Simulation summary

| formula | space group | case | functional | result |
|---|---|---|---|---|
| Ga8Te5Se3 | Pm | - | GW (G₀W₀@r2SCAN) | theoretical band-gap energy 1.39 eV |
| Ag<sub>4</sub>Au<sub>4</sub>Pd (001) | No. 139 | d<sub>slab</sub> = 8.0 Å | optPBE-vdW | E<sub>vac</sub> − E<sub>F</sub> 4.87 eV |
| Co<sub>5</sub>Fe<sub>2</sub>Ti | No. 139 | - | EAM (force field) | average volume per atom 11.9 A^3/atom |
| NiGeO3 | R-3 | (0001) surface, 4.5 Å film | r2SCAN+rVV10 | electron affinity χ 3.53 eV |